Computed values

Compound; Space group; Theory; Result
Ni4Nb2O9; Pbcn; r²SCAN+U; "rms displacement along one axis at 0 K (Ni) 0.039 Å; rms displacement along one axis at 0 K (Nb) 0.032 Å; rms displacement along one axis at 0 K (O) 0.054 Å"
iridium diphosphide; P21/c; DFT (r2SCAN); "rms displacement along one axis at 0 K (Ir) 0.024 Å; rms displacement along one axis at 0 K (P) 0.040 Å"
InTeI; P21/c; r²SCAN+rVV10; "rms displacement along one axis at 0 K (In) 0.046 Å; rms displacement along one axis at 0 K (Te) 0.044 Å; rms displacement along one axis at 0 K (I) 0.054 Å"
Bi6MnTe10; R-3m; r²SCAN+rVV10; "rms displacement along one axis at 0 K (Bi) 0.038 Å; rms displacement along one axis at 0 K (Mn) 0.054 Å; rms displacement along one axis at 0 K (Te) 0.041 Å"
DyPS4; I41/acd; DFT (r2SCAN); "rms displacement along one axis at 0 K (Dy) 0.037 Å; rms displacement along one axis at 0 K (P) 0.046 Å; rms displacement along one axis at 0 K (S) 0.055 Å"
Mg2RuO4; P4122; DFT (r2SCAN); "rms displacement along one axis at 0 K (Mg) 0.049 Å; rms displacement along one axis at 0 K (Ru) 0.030 Å; rms displacement along one axis at 0 K (O) 0.052 Å"
magnesium hexafluorotitanate; R-3; DFT (r2SCAN); "rms displacement along one axis at 0 K (Mg) 0.051 Å; rms displacement along one axis at 0 K (Ti) 0.040 Å; rms displacement along one axis at 0 K (F) 0.066 Å"
BaGd2Se4; Pnma; r²SCAN+rVV10; "rms displacement along one axis at 0 K (Ba) 0.040 Å; rms displacement along one axis at 0 K (Gd) 0.036 Å; rms displacement along one axis at 0 K (Se) 0.043 Å"
CuNbO3; P21/c; DFT (r2SCAN); "rms displacement along one axis at 0 K (Cu) 0.052 Å; rms displacement along one axis at 0 K (Nb) 0.034 Å; rms displacement along one axis at 0 K (O) 0.058 Å"
famatinite Cu3SbS4; I-42m; DFT (r2SCAN); "rms displacement along one axis at 0 K (Cu) 0.053 Å; rms displacement along one axis at 0 K (Sb) 0.038 Å; rms displacement along one axis at 0 K (S) 0.052 Å"
Y4N2SeS2; C2/m; DFT (r2SCAN); "rms displacement along one axis at 0 K (Y) 0.037 Å; rms displacement along one axis at 0 K (N) 0.055 Å; rms displacement along one axis at 0 K (Se) 0.039 Å; rms displacement along one axis at 0 K (S) 0.054 Å"
K3PdH5; P4/mbm; DFT (r2SCAN); "rms displacement along one axis at 0 K (K) 0.070 Å; rms displacement along one axis at 0 K (Pd) 0.048 Å; rms displacement along one axis at 0 K (H) 0.167 Å"
CaGa2As2; R-3m; DFT (r2SCAN); "rms displacement along one axis at 0 K (Ca) 0.054 Å; rms displacement along one axis at 0 K (Ga) 0.044 Å; rms displacement along one axis at 0 K (As) 0.041 Å"
BaGd2Sc2O7; P42/mnm; DFT (r2SCAN); "rms displacement along one axis at 0 K (Ba) 0.037 Å; rms displacement along one axis at 0 K (Gd) 0.031 Å; rms displacement along one axis at 0 K (Sc) 0.039 Å; rms displacement along one axis at 0 K (O) 0.059 Å"
barium pyrovanadate; P-1; DFT (r2SCAN); "rms displacement along one axis at 0 K (Ba) 0.040 Å; rms displacement along one axis at 0 K (V) 0.041 Å; rms displacement along one axis at 0 K (O) 0.066 Å"
AgCrHfS4; Imma; DFT (r2SCAN); "rms displacement along one axis at 0 K (Ag) 0.046 Å; rms displacement along one axis at 0 K (Cr) 0.043 Å; rms displacement along one axis at 0 K (Hf) 0.037 Å; rms displacement along one axis at 0 K (S) 0.049 Å"
Na2Al(OH)4Cl; P4/nmm; DFT (r2SCAN); "rms displacement along one axis at 0 K (Na) 0.071 Å; rms displacement along one axis at 0 K (Al) 0.052 Å; rms displacement along one axis at 0 K (O) 0.068 Å; rms displacement along one axis at 0 K (H) 0.147 Å; rms displacement along one axis at 0 K (Cl) 0.064 Å"
CrSnIrO6; P42nm; r²SCAN+U; "rms displacement along one axis at 0 K (Cr) 0.035 Å; rms displacement along one axis at 0 K (Sn) 0.029 Å; rms displacement along one axis at 0 K (Ir) 0.024 Å; rms displacement along one axis at 0 K (O) 0.051 Å"
Gd7O12; R-3; DFT (r2SCAN); "rms displacement along one axis at 0 K (Gd) 0.033 Å; rms displacement along one axis at 0 K (O) 0.060 Å"
Mg2Al2Te2S3; P-3m1; r²SCAN+rVV10; "rms displacement along one axis at 0 K (Mg) 0.064 Å; rms displacement along one axis at 0 K (Al) 0.053 Å; rms displacement along one axis at 0 K (Te) 0.039 Å; rms displacement along one axis at 0 K (S) 0.055 Å"
neodymium tetraboride; P4/mbm; DFT (r2SCAN); "rms displacement along one axis at 0 K (Nd) 0.030 Å; rms displacement along one axis at 0 K (B) 0.053 Å"
Cs2KAgF6; Fm-3m; DFT (r2SCAN); "rms displacement along one axis at 0 K (Cs) 0.050 Å; rms displacement along one axis at 0 K (K) 0.054 Å; rms displacement along one axis at 0 K (Ag) 0.037 Å; rms displacement along one axis at 0 K (F) 0.081 Å"
ordered Ba0.5Ca0.5Te2; P4/nbm; r²SCAN+rVV10; "rms displacement along one axis at 0 K (Ba) 0.041 Å; rms displacement along one axis at 0 K (Ca) 0.057 Å; rms displacement along one axis at 0 K (Te) 0.043 Å"
CaZr2TeO8; Cmmm; DFT (r2SCAN); "rms displacement along one axis at 0 K (Ca) 0.046 Å; rms displacement along one axis at 0 K (Zr) 0.034 Å; rms displacement along one axis at 0 K (Te) 0.027 Å; rms displacement along one axis at 0 K (O) 0.057 Å"